Simulation summary

formula; case; method; isotropic ¹³C hyperfine coupling a [MHz]; axial ¹³C hyperfine coupling b (A∥ = a + 2b) [MHz]; net spin on the atom (in its Voronoi cell) [electrons]
4H-SiC; Cᵢ–Cᵢ pair, 4H polytype, charge +1, spin 1/2, about Cs symmetry, nucleus: C with 1 C at 1.43 Å and 3 Si at 1.83 to 1.86 Å, 2.38 Å from the atom with the most spin; PBEsol on HSE06 geometries; 6.59; 8.89; 0.075